Calculated properties

compound, space group, theory, remark, heat of formation [eV atom⁻¹]
LiAgB2C2, P-3m1, PBEsol, -, 0.02
Ti3Nb2CN4, R3m, PBE, doubtful: it includes the strain energy of another functional's geometry, -1.28